Formula; Case; Method; Remark; Result
reaction Ti(CH3CH(CH3)O)2* → Ti(CH3CH(CH3)O)* + CH3CH(CH3)O* on Si-terminated C54-TiSi2(111); -; RPBE//rev-vdW-DF2; this method puts whole depositions too far uphill; ΔE_rxn (species adsorbed separately) -0.05 eV
Si; germanium-carbon pair (Ge_Si–C_i), charge 0, Cs symmetry, atom: the defect's C, with 3 Si as neighbours; r2SCAN; -; "Einstein wavenumber ν̃_E in the stiffest direction with the remaining atoms held fixed 871 cm-1; second-highest vibrational wavenumber from the single-atom partial Hessian (all other atoms frozen) 821 cm-1; Einstein wavenumber along the softest principal axis (all other atoms fixed) 192 cm-1"
Ge(100)-(2×1) with one H on each dimer atom and adsorbed PH3; undissociated, 0.78 molecules/nm²; r2SCAN+rVV10; -; "shortest nonbonded P···H distance between adsorbate P and surface H 2.92 Å; largest change in P–H bond distance upon adsorption -0.002 Å"
isolated Na adatom on an unsupported hBN monolayer; -; dielectric-dependent range-separated hybrid r2SCAN; a further charge may be stable; "most stable charge state for EF at midgap 1 e; highest thermodynamically stable charge state 1 e; smallest stable q (signed) 0.00 e"
interstitial H at the MoSi2(110)/TaN(0001) coincidence interface (tetragonal MoSi2, N-terminated WC-type TaN); 0.71 nm² of interface per solute atom, surface cell ratio 4:9, relative rotation 0.1°, residual TaN strain 2.8% / 2.5%; RPBE; "the same calculation in r2SCAN missed its lab check; an idealized interface, with no sites tried inside the TaN; the fracture surfaces are metastable"; Δ(2γ_int) per solute atom in the Rice-Wang model, solute on the TaN fracture surface (negative = embrittling) -0.57 eV
Al(CH3)2(a) + WOF4(a) → Al(CH3)2F(a) + WOF3(a) on a W(110) surface; -; RPBE//rev-vdW-DF2; "this method puts whole depositions too far uphill; a bond is so stretched that an adsorbate may be little more than its pieces"; ΔE_rxn (species adsorbed separately) -1.13 eV
the reaction Hf(cyclo[CCHCHCHCH])* → Hf* + cyclo[CCHCHCHCH]* on Hf/N-terminated HfN(100); -; harmonic transition-state theory on rev-vdW-DF2; "this method missed its lab check on barriers; the program warned about an electronic state; DFT didn't follow the whole path"; "log10 of the forward rate coefficient in s⁻¹ at 200 °C -7.5; log10 of the forward rate coefficient in s⁻¹ at 300 °C -4.0; log10 of the forward rate coefficient in s⁻¹ at 400 °C -1.5; 300 °C reverse rate constant per site at unit coverages, log10(k/s⁻¹) 8.5"
orthorhombic PbZrO3; substitutional calcium on the lead site (Ca_Pb), 4h site, CN = 8 (O), d_avg = 2.73 Å; HSE06; a charge may not be stable; lowest value of q among the stable charge states -2 e